Simulation summary

According to RPBE//rev-vdW-DF2, the reaction Ru(acac)3* → Ru(CH3C(O)CC(CH3)O)(acac)2* + H* on Ru/Si-terminated CsCl-type RuSi(110) (acac: acetylacetonate) (remark: the barrier may be too low, as DFT didn't follow the whole path; the reactant is unbound in this method, so this means little) has an activation energy from the adsorbed reactant of 0.88 eV. At the optB88-vdW//rev-vdW-DF2 level, the elementary step Al(C₂H₅)Cl₂* → Al(C₂H₅)Cl* + Cl* at the Al/Ir-terminated (110) surface of IrAl (remark: the same calculation in rev-vdW-DF2 missed its lab check) shows an activation energy from the adsorbed reactant of 0.35 eV and a transition-state energy referenced to the vapor-phase reactant of -1.71 eV. At the r2SCAN+rVV10//rev-vdW-DF2 level, conversion of the ring species cyclo[CH(O)CHCHCHCHCH]* to cyclo[CCH(O)CHCHCHCH]* with release of H* onto Mo(111) (remark: the same calculation in rev-vdW-DF2 missed its lab check) shows an activation energy from the adsorbed reactant of 0.73 eV. According to r2SCAN+rVV10//rev-vdW-DF2, SiH₃F* → SiH₂F* + H* on the Si-terminated tetragonal MoSi₂(112) surface (remark: the same calculation in rev-vdW-DF2 missed its lab check) has an activation energy from the adsorbed reactant of 0.31 eV and a transition-state energy referenced to the vapor-phase reactant of 0.01 eV.